Simulation summary

According to DFT (PBEsol), BaPd2Ge2 in #139 has a theoretical band gap of 0.00 eV.
At the DFT (PBEsol) level, ScAgSb2 in #129 shows a theoretical band gap of 0.00 eV.